DFT results

Q: What does HSE give for Cu3AsSe4 (Pmn21)?
A: The theoretical electronic band gap is 0.15 eV.
Experimentally, Cu3AsSe4 (I-42m) has a band gap of 0.88 eV (298 K).

Q: What does r²SCAN give for TiNbPdAl (#99)?
A: The theoretical electronic band gap is 0.00 eV.

Task: estimate the r²SCAN result for CaLa$_3$Rh$_8$ (#160).
Answer: theoretical electronic band gap 0.00 eV

Task: estimate the HSE result for Tb2GeB2O8 (Pbcn) (remark: 4f levels left out).
Answer: theoretical electronic band gap 6.73 eV

Task: estimate the HSE result for Hf$_3$NiGe$_3$ (#12).
Answer: theoretical electronic band gap 0.00 eV

Task: estimate the r²SCAN result for VMo$_2$ (#139).
Answer: theoretical electronic band gap 0.00 eV

Q: What does HSE give for RbBBr3 (Pnnm)?
A: The theoretical electronic band gap is 5.26 eV.

Task: estimate the r²SCAN+U result for MnF$_3$ (#55).
Answer: theoretical electronic band gap 0.10 eV

Task: estimate the r²SCAN result for Rb$_3$Ba$_2$CeO$_6$ (#12).
Answer: theoretical electronic band gap 0.00 eV

Task: estimate the HSE result for AsSe$_2$ (#12).
Answer: theoretical electronic band gap 1.10 eV

Task: estimate the HSE result for Fe3Cr2P6TeO24 (R3).
Answer: theoretical electronic band gap 1.43 eV

Q: What does HSE give for NiCu$_2$Au$_2$ (#12)?
A: The theoretical electronic band gap is 0.00 eV.